Task: estimate the transition-state theory on rev-vdW-DF2//r2SCAN+rVV10 result for the reaction O-H* + Ru(EtCp)2 → O-Ru(EtCp)* + EtCpH (Ru(EtCp)2 = bis(ethylcyclopentadienyl)ruthenium) at a full inhibitor layer of benzoic acid (bound by PhCOOH + OH* → C7H5O2* + H2O; 0.7 per nm²) on SiOCH model surface of methylated a-SiO2 (2.8 Si-CH3/nm², 1.4 OH/nm²) (1.45 nm² periodic slab, gas held at 10 Pa) (remark: not checked against measurements; one patch of a glass that a learned potential made; the separated products may be too high; the slab may have a lower form; with estimated vibrations).
Answer: Arrhenius activation energy of the gaseous product's desorption step, 250 °C 1.28 eV and log10 k_des (k_des in s⁻¹) for the gaseous product at 250 °C 6.9

Q: What does transition-state theory on ωB97M-V//r2SCAN+rVV10 give for the reaction N-H* + SiCl4 → N-SiCl3* + HCl on amorphous Si3N4 with surface densities of 4.3 NH2 and 4.3 NH per nm² (1.16 nm² periodic slab, gas held at 10 Pa) (remark: not checked against measurements; its edge-sharing tetrahedra may be unusually reactive; one patch of a glass that a learned potential made; the adsorbed by-product has given its proton to another atom; the slab has a lower form)?
A: The Arrhenius activation energy of the gaseous product's desorption step, 250 °C is 1.10 eV and the log10 k_des (k_des in s⁻¹) for the gaseous product at 250 °C is 5.6.